[r2SCAN+U] TlSn₂MoF₈ (space group P1̄, No. 2): net magnetization = 0.17 T